Computed values

When Ba2SrTi3O9 [Amm2] (+2.4% biaxial strain in the (001) plane) is calculated with GGA-PBEsol, the longest Sr–X distance (X = first-shell neighbor) is 2.878 Å and the strain along the (001) plane normal is -1.182 %.